First-principles data

r2SCAN run on Ga2PBi(110) slab (space group I-42d, no. 122), 8.3 Å film finished: E_surf = 0.56 J/m^2
TM run on MgIrZn2(100) slab (space group I-4m2, no. 119), 5.6 Å film (remark: doubtful: it includes the strain energy of another functional's geometry) finished: E_surf = 1.77 J/m^2
PET-MAD-S 1.6 (machine-learned potential) run on TaNb2Mo5 (space group I4/mmm), (100) surface, 4.5 Å film finished: E_surf = 2.74 J/m^2
HSE12 run on magnesium germanide (Mg2Ge) (space group P-62m, no. 189), (10-10) surface plane, 6.2 Å film (remark: doubtful: it includes the strain energy of another functional's geometry) finished: E_surf = 0.98 J/m^2
PBEsol run on ZnO (space group Pbca), (100) surface, 8.2 Å film finished: E_surf = 0.64 J/m^2
PET-OMat-S (machine-learned potential) run on NiCo2Se4(010) slab (space group C2/m, no. 12), 3.5 Å film finished: E_surf = 0.26 J/m^2
r2SCAN+rVV10 run on Gd2S3-type Y2O3 (space group Pnma), (001) surface, 6.4 Å film finished: E_surf = 1.81 J/m^2; vs experiment: Y2O3 (cubic, Ia-3): mean surface energy = 1.66 J/m² (surface enthalpy)
r2SCAN run on NbW3Mo2(101) slab (space group P4/mmm, no. 123), 12.0 Å film finished: E_surf = 3.61 J/m^2